gas-phase dissociative electron attachment e⁻ + pyrrolidine → C4H8N (SMILES [CH]1CCCN1) + H⁻ by PBE0-D3(BJ)//ωB97X-D3(BJ) (remark: not checked against measurements) => minimum energy thermochemically required for the reaction at 0 K 3.04 eV
F⁻ production by DEA to gas-phase CH2FCHF with CH2FCH as the neutral fragment, parent molecule: 1,2-difluoroethyl radical by ωB97M-V//ωB97X-D3(BJ) (remark: not checked against measurements; a ground state's spin is unsure) => minimum energy thermochemically required for the reaction at 0 K 1.92 eV
gas-phase DEA reaction NbOCl + e⁻ → NbO⁻ + Cl by CCSD(T)//ωB97X-D3(BJ) (remark: not checked against measurements; some of this molecule's thresholds have a large triples correction) => minimum energy thermochemically required for the reaction at 0 K 3.18 eV
gas-phase DEA reaction MoCl5(NCO) + e⁻ → MoCl4(NCO)⁻ + Cl by ωB97M-V//ωB97X-D3(BJ) (remark: not checked against measurements; far from the other functionals) => minimum energy thermochemically required for the reaction at 0 K -3.35 eV
gas-phase ion-pair formation e⁻ + TiCl(OMe)2 → TiCl(OMe)⁺ + OCH3⁻ + e⁻ by r2SCAN-D4//ωB97X-D3(BJ) (remark: not checked against measurements) => minimum energy thermochemically required for the reaction at 0 K 10.23 eV
the gas-phase dissociative electron attachment e⁻ + Cr(PF3)3 → Cr(PF3)2⁻ + PF3 by B2GP-PLYP-D3(BJ)//ωB97X-D3(BJ) (remark: not checked against measurements; a ground state's spin is unsure) => minimum energy thermochemically required for the reaction at 0 K -0.20 eV
electron-impact ion-pair formation from gas-phase WOCl3 giving WCl3⁺ and O⁻ by r2SCAN-D4//ωB97X-D3(BJ) (remark: not checked against measurements; a ground state's spin is unsure) => minimum energy thermochemically required for the reaction at 0 K 13.82 eV
dissociative attachment (e + Ir(PF3) → PF3⁻ + Ir, gas phase) by B2GP-PLYP-D3(BJ)//ωB97X-D3(BJ) (remark: not checked against measurements; includes a large, rough spin-orbit shift) => minimum energy thermochemically required for the reaction at 0 K 3.13 eV
the gas-phase dissociative electron attachment e⁻ + ZnMe(OiPr) → ZnMe + OiPr⁻ by CCSD(T)//ωB97X-D3(BJ) (remark: not checked against measurements) => minimum energy thermochemically required for the reaction at 0 K 2.23 eV
ionizing electron–SnO(OH)2 collision producing SnO(OH) + OH⁺ + 2e in the gas phase by ωB97M-V//ωB97X-D3(BJ) (remark: not checked against measurements) => minimum energy thermochemically required for the reaction at 0 K 15.81 eV
dissociative ionization of gas-phase PtO3 by electron impact to give PtO2⁺ + O + 2e⁻ by CCSD(T)//ωB97X-D3(BJ) (remark: not checked against measurements; a large triples correction) => minimum energy thermochemically required for the reaction at 0 K 14.10 eV
gas-phase dissociative ionization e⁻ + Se(NH2)(NEtMe) → Se(NH2)⁺ + NEtMe + 2 e⁻ by r2SCAN-D4//ωB97X-D3(BJ) (remark: not checked against measurements) => minimum energy thermochemically required for the reaction at 0 K 10.30 eV
gas-phase dissociative ionization e⁻ + C6H5F → Ph + F⁺ + 2 e⁻, parent molecule: fluorobenzene by ωB97M-V//ωB97X-D3(BJ) => minimum energy thermochemically required for the reaction at 0 K 22.95 eV
gas-phase dissociative electron attachment e⁻ + SiH3(dmae) → SiH2(dmae) + H⁻, dmae: 2-dimethylaminoethoxo by CCSD(T)//ωB97X-D3(BJ) (remark: not checked against measurements) => minimum energy thermochemically required for the reaction at 0 K 3.13 eV
the gas-phase dissociative ionization e⁻ + Fe(CO)3(N2) → Fe(CO)3 + N2⁺ + 2 e⁻ by B2GP-PLYP-D3(BJ)//ωB97X-D3(BJ) (remark: not checked against measurements; spin-contaminated) => minimum energy thermochemically required for the reaction at 0 K 15.92 eV
the gas-phase dissociative ionization e⁻ + Al(C5Me5)Me → AlMe⁺ + C5Me5 + 2 e⁻ by ωB97M-V//ωB97X-D3(BJ) (remark: not checked against measurements) => minimum energy thermochemically required for the reaction at 0 K 9.52 eV
C2H3⁻ formation by dissociative electron capture in gaseous GeH(vinyl) with loss of neutral GeH by CCSD(T)//ωB97X-D3(BJ) (remark: not checked against measurements) => minimum energy thermochemically required for the reaction at 0 K 2.49 eV
gas-phase dissociative ionization e⁻ + SiF2(OtBu) → SiF(OtBu)⁺ + F + 2 e⁻ by PBE0-D3(BJ)//ωB97X-D3(BJ) (remark: not checked against measurements) => minimum energy thermochemically required for the reaction at 0 K 13.44 eV
ion-pair dissociation of gaseous Rh(PF3) into Rh⁺ and PF3⁻ by electron impact by ωB97M-V//ωB97X-D3(BJ) (remark: not checked against measurements; unsure, as CCSD(T) disagrees; an atom's spin-orbit lowering may be too small) => minimum energy thermochemically required for the reaction at 0 K 9.74 eV
gas-phase dissociative ionization e⁻ + GeCl2(NHMe2) → GeCl(NHMe2) + Cl⁺ + 2 e⁻ by ωB97M-V//ωB97X-D3(BJ) (remark: not checked against measurements) => minimum energy thermochemically required for the reaction at 0 K 17.19 eV
F⁻ production by DEA to gas-phase CrF3 with CrF2 as the neutral fragment by r2SCAN-D4//ωB97X-D3(BJ) (remark: not checked against measurements) => minimum energy thermochemically required for the reaction at 0 K 1.57 eV
the gas-phase dissociative electron attachment e⁻ + InH2Cl → InH2 + Cl⁻ by ωB97M-V//ωB97X-D3(BJ) (remark: not checked against measurements) => minimum energy thermochemically required for the reaction at 0 K 0.64 eV
gas-phase DEA with rearrangement of the fragment anion (e⁻ + (CF3)2CHOH → CF3CHOH⁻ + CF3), parent molecule: hexafluoroisopropanol by ωB97M-V//ωB97X-D3(BJ) (remark: not checked against measurements) => minimum energy thermochemically required for the reaction at 0 K 1.51 eV
the gas-phase ion-pair formation e⁻ + TiBr4 → TiBr3⁺ + Br⁻ + e⁻ by r2SCAN-D4//ωB97X-D3(BJ) (remark: not checked against measurements) => minimum energy thermochemically required for the reaction at 0 K 8.57 eV
dissociative ionization of gas-phase ZrFCl3 by electron impact to give ZrFCl2⁺ + Cl + 2e⁻ by ωB97M-V//ωB97X-D3(BJ) (remark: not checked against measurements) => minimum energy thermochemically required for the reaction at 0 K 12.83 eV
the gas-phase dissociative electron attachment e⁻ + SnH3(NHMe) → SnH3 + NHMe⁻ by CCSD(T)//ωB97X-D3(BJ) (remark: not checked against measurements) => minimum energy thermochemically required for the reaction at 0 K 2.42 eV
gas-phase dissociative ionization e⁻ + Ni(MeCp)H → Ni(MeCp) + H⁺ + 2 e⁻ by PBE0-D3(BJ)//ωB97X-D3(BJ) (remark: not checked against measurements) => minimum energy thermochemically required for the reaction at 0 K 16.51 eV
dissociative ionization of gas-phase SiClBr2I by electron impact to give SiClBr2⁺ + I + 2e⁻ by PBE0-D3(BJ)//ωB97X-D3(BJ) (remark: not checked against measurements) => minimum energy thermochemically required for the reaction at 0 K 10.73 eV
gas-phase DEA pathway from Cu(NH2)2 to the fragment anion NH2⁻ and its neutral counterpart Cu(NH2) by ωB97M-V//ωB97X-D3(BJ) (remark: not checked against measurements; the double hybrid and the other functionals disagree) => minimum energy thermochemically required for the reaction at 0 K 1.98 eV
the gas-phase dissociative electron attachment e⁻ + Si(CF3)F2 → Si(CF3)F + F⁻ by CCSD(T)//ωB97X-D3(BJ) (remark: not checked against measurements) => minimum energy thermochemically required for the reaction at 0 K 1.64 eV
the gas-phase ion-pair formation e⁻ + ZrCl4(OMe2) → ZrCl3(OMe2)⁺ + Cl⁻ + e⁻ by B2GP-PLYP-D3(BJ)//ωB97X-D3(BJ) (remark: not checked against measurements) => minimum energy thermochemically required for the reaction at 0 K 7.13 eV
gas-phase electron-impact dissociative ionization CuF + e⁻ → Cu⁺ + F + 2e⁻ by CCSD(T)//ωB97X-D3(BJ) (remark: not checked against measurements) => minimum energy thermochemically required for the reaction at 0 K 11.99 eV